* KAuP2 (space group No. 8): PBEsol+D3(BJ) ΔEf -0.22 eV/atom